Calculations on the band of the rock of GeH3 bonded to Ge (mixed with the rock of GeH3 bonded to Si; 2 modes per cell) at the reacting site after the step Ge2H6(g) → GeH3* + GeH3* (at neighbouring atoms of two dimers in one row (bare Si and bare Ge)) on Si(001)-2×1 with adsorbed H on all spectator sites (2.4 nm² per periodic cell) with DFT-PBEsol (remark: not checked against measurements; the product may have lower forms) yield an IR intensity per cell with the field normal to the surface of 0.7 km/mol.